{"formula": "Cu2InGaO4", "sg": "P-3m1, trigonal", "xc": "PBE", "remark": "without LO-TO splitting", "top optical phonon [cm⁻¹]": 692}
{"formula": "SrSc2TiO6", "sg": "R3, rhombohedral", "xc": "MACE-MPA-0 (machine-learned potential)", "remark": "without LO-TO splitting", "top optical phonon [cm⁻¹]": 648}
{"formula": "epsilon-dititanium nitride", "case": "+3% uniaxial strain along [100], other dimensions held", "xc": "GFN1-xTB (tight binding)", "remark": "without LO-TO splitting", "top optical phonon [cm⁻¹]": 319}
{"formula": "TiCrCN", "sg": "P4/mmm, tetragonal", "xc": "PBE", "remark": "not the ground state; without LO-TO splitting", "top optical phonon [cm⁻¹]": 579}